low-density amorphous InGaZnO4 (5.24 g/cm³), O atom (bonded to 2 In, 1 Ga and 1 Zn; 2.65 Å from the defect) at an O vacancy with one H 2.5 Å away (charge -1; as H on metal; the missing O was bonded to 2 In and 2 Zn; the metals nearest to the vacant site are In at 1.7 Å, Zn at 1.8 Å, In at 2.1 Å, Zn at 2.3 Å and Ga at 3.4 Å)
functional: r2SCAN
remark: such values missed their lab check; a learned potential made the glass; it may ionize in a larger cell; metals trap two of the electrons, and in HSE06 such forms are almost never as stable as charge +1; the sign means little, as η is near 1
quadrupole coupling C_Q of ¹⁷O: -2.03 MHz
field-gradient asymmetry η: 0.92

layered hexagonal (held flat) AlN with Ga on 16.7% of the cation sites and Lu on 16.7% of the cation sites, stress-free, one quasi-random Al32Ga8Lu8N48 cell
functional: PBEsol
remark: not checked against measurements
energy relative to the wurtzite phase: 200.7 meV per formula unit

reactant complex of the gas-phase abstraction Ru(Me-amd)2(CO)2 + OH → Ru(CH3NC(CH2)NCH3)(Me-amd)(CO)2 + H2O, doublet; Me-amd: N,N'-dimethylacetamidinate
functional: PBE0-D3(BJ)//ωB97X-D3(BJ)
remark: not checked against measurements
enthalpy at 298 K relative to the separated reactants: -36.0 kJ/mol

Pd/Al(100), single adatom at a close-packed step
functional: RPBE
remark: the same calculation in r2SCAN+rVV10 missed its lab check on metal adatoms
adsorption energy at the step's foot, from the free atom (negative if bound): -4.452 eV

rutile SnO2 in P42/mnm, #136, calcium replacing tin, charge 0, spin 1, about C2v symmetry, nucleus: Sn with 6 O at 2.00 to 2.13 Å, 2.13 Å from the atom with the most spin, mean of 2 alike
functional: HSE06
remark: the isotropic part lacks core polarization
isotropic ¹¹⁹Sn hyperfine coupling a: 74.1 MHz
axial ¹¹⁹Sn hyperfine coupling b (A∥ = a + 2b): 2.60 MHz

AlN(10-10), with one NH2 on each top Al and one H on each top N, N atom (in CH6AlN2; bonded to 2 H and N; accepting an H bond from N) of the adsorbed product of the step N-AlMe2* + N2H4 → N-AlMe(NHNH2)* + CH4 (earlier: AlMe3 monomer binds at N-H and loses Me as CH4), coverage 1.08 per nm²
functional: PBEsol ΔSCF on r2SCAN+rVV10 geometries
remark: its lab check passed, but had no case like this; the product may have lower forms
core-level N 1s binding energy (from the vacuum level of the adsorbate-free surface, calibrated to one measured line): 404.10 eV
core-level N 1s binding-energy shift (relative to the substrate's own line): 3.16 eV

1L-MoS2, one impact of a neutral 25 eV C atom, normal incidence, impact line 1.44 Å from one top S atom and 1.89 Å from another top S atom, slab at 0 K, at peak force on the projectile
functional: RPBE on r2SCAN geometries
remark: not checked against measurements; one trajectory, not a mean
potential energy (relative to the slab at rest and the projectile far away): 2.10 eV

W in Im-3m, #229, freestanding (110) thin film (t = 1.12 nm), thickness: 5 atomic layers, top-side adsorbate: ordered N at 7 atoms/nm², temperature: 300 K, transport direction: [001]
functional: PBEsol on rescaled r2SCAN geometries
remark: not checked against measurements
ballistic conductance per width: 12.6 G₀/nm
ballistic conductance per cross-sectional area: 0.876 ×10¹⁵ S/m²
ratio to the bulk's ballistic conductance per area: 0.885
ratio to the bulk's conductivity (at the same constant relaxation time): 0.607
ratio to the clean film's ballistic conductance (along the same crystal direction): 0.683

diamond cubic Si in Fd-3m, Ge on Si's site next to interstitial Cl, net spin 0 μB at charge +1 and 1 μB at charge 0
functional: HSE06
remark: the pair isn't bound at some charges; depends on the cell's size
transition level above valence band (+1/0): 1.09 eV
transition level below conduction band (+1/0): 0.05 eV

amorphous In-Zn mixed oxide with a molar In-to-Zn ratio of 2:1, O atom (bonded to 2 In and 2 Zn at 1.97 to 2.17 Å), defect-free, melt-quenched sample 5
functional: HSE06 on r2SCAN geometries
remark: such values missed their lab check; a learned potential made the glass
quadrupole coupling C_Q of ¹⁷O: -1.05 MHz

OH⁻ cleavage TS of the Ga-N bond of the GaN cluster model GaCl2(H2O)-NHGa(OH)2(H2O) in aqueous solution, 3 further explicit waters, etchant at 1 mol/L, hydrolysis; at this point: Ga-N breaks
functional: B3LYP-D4/C-PCM
Ga-N distance (bond to the leaving group): 2.883 Å
magnitude of the imaginary frequency: 140 cm-1

the reaction RhCl(CO)2* → Rh(CO)2* + Cl* on Al/Rh-terminated RhAl(110) precovered with 11.9 H per nm², 1.01 nm² cell
functional: RPBE//rev-vdW-DF2
remark: the barrier may be too high, as the path starts above the reactants' lowest state; the saddle has no imaginary mode on a rigid slab; the clean surface's value is doubtful
energy of the transition state less that on the clean surface, both relative to the gas: 0.61 eV

monoclinic ZrO2 in P21/c, #14, niobium replacing zirconium adjacent to strontium replacing zirconium, charge 0, spin 1/2, about C1 symmetry, nucleus: Zr with 7 O at 2.03 to 2.25 Å, 3.12 Å from the atom with the most spin
functional: r2SCAN on HSE06 geometries
remark: this charge is never the stable one
quadrupole coupling eQVzz/h of ⁹¹Zr: -24.2 MHz
net spin on the atom (in its Voronoi cell): -0.004 electrons

a-InGaZnO (In:Ga:Zn = 4:1:1), O atom (bonded to 4 In; to 3 In without the defect; 2.44 Å from the defect) at an O vacancy with one H 2.5 Å away (charge -1; as H on metal; the missing O was bonded to 4 In; the metals nearest to the vacant site are In at 1.9 Å, In at 2.0 Å, In at 2.0 Å, In at 2.4 Å and In at 3.7 Å)
functional: r2SCAN
remark: not checked against measurements; a learned potential made the glass; the structure isn't a minimum in HSE06; it may ionize in a larger cell; metals trap two of the electrons, and in HSE06 such forms are almost never as stable as charge +1; includes a lasting rearrangement of the glass; without the cell's charged background, about 0.2 eV higher per unit of positive charge; with the core hole its sign may differ
initial-state O 1s binding-energy shift (relative to its element's mean in the defect-free film): 0.00 eV
initial-state O 1s binding-energy shift (relative to the same atom without the defect): -0.08 eV

the aqueous cleavage of the Si-O bond of Si(OSiH3)2(OH)-OSiH3 (a cluster model of SiO2) by H3PO4 with H3O⁺, 3 further explicit waters, etchant at 1 mol/L, its parts already together, associative path
functional: r2SCAN-D4/SMD//B3LYP-D4
remark: this method missed its lab check
Gibbs energy barrier at 25 °C (largest rise from the reactants or any minimum reached first): 73.8 kJ/mol
log10 of the Eyring rate per bond in s⁻¹ (25 °C, 1 mol/L of preassociated etchant): -0.1

shorted FeCAP made of (001)-oriented Pca21 Hf0.5Zr0.5O2 and (111)-oriented, titanium-terminated TiN electrodes, 8 cation planes thick, ordered alloy, rock-salt TiN strained to fit the film, abrupt single-domain model, polarization counted from cubic fluorite, with Nb in place of all the outermost cations and 1/2 O added for each outermost cation at its top interface, polarized away from the top interface, planes counted from the interface that the polarization points away from
functional: r2SCAN+rVV10
remark: not checked against measurements; the film became distorted at an interface
density of states at the Fermi level in cation plane 7: 0.045 per eV per cation
density of states at the Fermi level in cation plane 8: 0.33 per eV per cation